Q: What does SevenNet-0 (machine-learned potential) give for the scandium tungsten fluoride ScWF6 (#225)?
A: The frequency of the lowest Γ-point optical mode (negative values denote imaginary frequencies) is -38.58 cm-1.

Task: estimate the GGA-PBEsol result for the vanadium rhodium antimonide VRhSb (#216) (7.5 GPa).
Answer: frequency of the lowest Γ-point optical mode (negative values denote imaginary frequencies) 219.0 cm-1

Task: estimate the vdW-DF2 result for LiSeAsS (#6).
Answer: frequency of the lowest Γ-point optical mode (negative values denote imaginary frequencies) 97.48 cm-1

Q: What does PET-OMat-S+D3(BJ) (machine-learned potential) give for Ga4InPAs4 (#160) (1 GPa)?
A: The frequency of the lowest Γ-point optical mode (negative values denote imaginary frequencies) is 31.21 cm-1.